Q: What does r2SCAN+rVV10 give for RbScGeS3 (space group P21/m)?
A: The ΔE(VB1–VB2) is 0.93 eV.